Calculated properties

Formula	Symmetry	Case	Functional	Remark	Result
gaseous MgCpBr	-	name: bromo(cyclopentadienyl)magnesium	binary-encounter-Bethe (BEB) theory on Hartree-Fock orbitals with an ωB97M-V threshold	not checked against measurements	total electron ionization cross section at 10 eV 0.277 Å²; total electron ionization cross section at 12 eV 1.49 Å²; total electron ionization cross section at 15 eV 3.74 Å²; total electron ionization cross section at 20 eV 7.54 Å²; total electron ionization cross section at 30 eV 12.6 Å²; total electron ionization cross section at 50 eV 16.4 Å²
Ag(001)/P4mm-PbTiO3(001)/Ag(001) junction in short circuit	-	17 cation planes thick, ending in TiO2, fcc Ag strained to fit the film, abrupt single-domain model	LDA on r2SCAN+rVV10 geometries	the same calculation in r2SCAN+rVV10 missed its lab check; the electrode is strained by up to 5.0%; carriers spilled into the film in r2SCAN+rVV10, so barriers and fields reflect a pinned band edge, not the interface; includes any change in the interface's bonding	change in the interfacial barrier EC − EF on ferroelectric switching (P away from minus toward the electrode) 1.04 eV
Ni substituting for Al at the (101)[010] symmetric tilt grain boundary in θ-CuAl2	-	1.08 solute atoms per nm²	DFT-r2SCAN	not checked against measurements; a lower structure of the clean boundary exists	segregation energy at the most favorable site relative to the corresponding bulk CuAl2 site, negative if segregating -0.85 eV
zinc-blende GaAs	F-43m	Sn on Ga's site next to interstitial H, charge 0, C3v symmetry, local vibrational mode: the highest of 2, mainly a stretch of Sn-H	PBEsol at r2SCAN's lattice	-	ω_harm (64-site cell, 1 k-point) 1355 cm^-1
TaC	Fm-3m	B trapped at a vacancy of Ta	DFT-r2SCAN	not checked against measurements	log10 of the vacancy concentration per host atom required to trap 50% of the B at 100 °C -43.6; log10 of the vacancy concentration per host atom required to trap 50% of the B at 400 °C -24.4; log10 of the vacancy concentration per host atom required to trap 50% of the B at 800 °C -15.5
CF2Br2⁻(g) → CF2Br(g) + Br⁻(g)	-	-	ωB97M-V//ωB97X-D3(BJ)	not checked against measurements	D(0 K) 0.63 eV
OH-terminated amorphous HfO2 (6.7 OH nm⁻²)	-	reaction O-H* + MoO2Cl2 → O-MoO2Cl* + HCl at a full inhibitor layer of (dimethylamino)trimethylsilane (bound by SiMe3(NMe2) + H* → SiC3H9* + C2H7N; 2.5 per nm²), 1.19 nm² cell, gas at 10 Pa	transition-state theory on HSE06-D3(BJ)//r2SCAN+rVV10	not checked against measurements; an unconfirmed saddle; one patch of a glass that a learned potential made; with estimated vibrations	Ea(from adsorbed state, 400 °C) in the Arrhenius rate law 0.85 eV; common logarithm of the forward reaction rate coefficient (per second, from the adsorbed state) at 400 °C 6.8; log10 γ (γ = reaction probability per collision) at 400 °C -0.7
amorphous In-Ga-Zn-O (In:Ga:Zn = 10:1:1)	-	Ga atom (bonded to 4 O at 1.82 to 1.86 Å), defect-free, quenched sample 2	r2SCAN with semicore states	such values missed their lab check; a learned potential made the glass	⁷¹Ga C_Q 11.4 MHz
N4Si3	-	primary knock-on nitrogen atom, β-Si3N4 structure, off the threefold axes, bonded to 3 Si, 182-atom cell at 0 K, kicked about 3° off the line of one of its bonds, towards that neighbour, 3° from pointing at a bonded neighbour, 90° from the c axis, on a line that passes 0.1 Å from the Si atom 1.7 Å ahead	r2SCAN molecular dynamics	-	greatest distance of the primary recoil atom from its original site for an initial kinetic energy of 11.9 eV 0.61 Å; greatest distance of the primary recoil atom from its original site for an initial kinetic energy of 14.3 eV 0.71 Å; greatest distance of the primary recoil atom from its original site for an initial kinetic energy of 17.2 eV 0.82 Å; greatest distance of the primary recoil atom from its original site for an initial kinetic energy of 20.6 eV 0.97 Å; greatest distance of the primary recoil atom from its original site for an initial kinetic energy of 24.8 eV 1.12 Å; greatest distance of the primary recoil atom from its original site for an initial kinetic energy of 29.7 eV 1.30 Å
gaseous MoCl(NCMe)2⁻	-	triplet, rearranged, anion of: bis(acetonitrile)chloromolybdenum	ωB97X-D3(BJ)	-	distance between Mo and Cl 2.476 Å; shortest d(Mo–N) 1.847 Å
clean Mo(110)	-	reaction MoO2Cl2 → MoOCl2* + O* (dissociative adsorption), 1.12 nm² cell	rev-vdW-DF2//r2SCAN+rVV10	r2SCAN+rVV10 missed its lab check on barriers; a lower path may exist; other bonds change too	reaction barrier referenced to the starting point of the path 0.02 eV; apparent barrier referenced to separated reactants -4.42 eV; backward reaction barrier 0.54 eV
reaction 2 Ni(acac)2(g) + 1/2 Si2Cl6(g) + 7/2 H2(g) → Ni2Si(s) + 4 CH3C(O)CHCCH2(g) + 3 HCl(g) + 4 H2O(g)	-	acac: acetylacetonate	r2SCAN+rVV10//rev-vdW-DF2	this method missed its lab check, putting depositions too far uphill	ΔE_elec of reaction 8.31 eV; free energy change of the reaction at 200 °C, 1 bar of each gas 3.38 eV; free energy change of the reaction at 300 °C, 1 bar of each gas 2.39 eV; free energy change of the reaction at 400 °C, 1 bar of each gas 1.42 eV
clean p(2×2)-reconstructed Ge(100) surface with asymmetric dimers	-	Ge2H6 adsorbed, 1.28 nm² cell	rev-vdW-DF2//r2SCAN+rVV10	this method missed its lab check on desorption	energy change on adsorption of the intact molecule (negative if bound) -0.50 eV
gaseous TiF4(OH2)	-	name: aquatetrafluorotitanium	ωB97M-V//ωB97X-D3(BJ)	DFT may falsely share the charge between the ion's pieces	energy change of the cation on relaxation from the neutral geometry (cation consists of weakly bound fragments) -1.74 eV
gas-phase dissociative ionization e⁻ + ZnEt(CF3) → Zn(CF3) + C2H5⁺ + 2 e⁻	-	-	r2SCAN-D4//ωB97X-D3(BJ)	not checked against measurements	thermochemical threshold Eth(0 K) 10.93 eV
interstitial H2 molecule in a-GaZnO with Ga:Zn = 1:5	-	mean over sites beside voids	HSE06 (relaxed in HSE06) + transition-state theory with r2SCAN prefactors	a learned potential made the glass; not checked against measurements	log10 hop frequency per second over the lowest barrier taking H2 to one H bonded to a metal plus a hydroxyl, charge 0, 100 °C 5.6; log10 hop frequency per second over the lowest barrier taking H2 to one H bonded to a metal plus a hydroxyl, charge 0, 250 °C 7.4; log10 hop frequency per second over the lowest barrier taking H2 to one H bonded to a metal plus a hydroxyl, charge 0, 400 °C 8.4